| crystal | system | method | remark | ε∞ perpendicular to c | electronic dielectric constant along [0001] |
|---|---|---|---|---|---|
| chromium-doped wurtzite GaN (8.33% of cation sites) | cell and ions relaxed to zero stress, single Ga44Cr4N48 SQS cell | r2SCAN+rVV10 | this method missed its lab check; the gap is narrow, which makes responses unsure | 6.14 | 6.51 |
| wurtzite ZnO with Cd on 8.33% of the cation sites | (0001) film at +2% biaxial strain, one quasi-random Zn44Cd4O48 cell | r2SCAN | the same calculation in r2SCAN+rVV10 missed its lab check | 4.57 | 4.53 |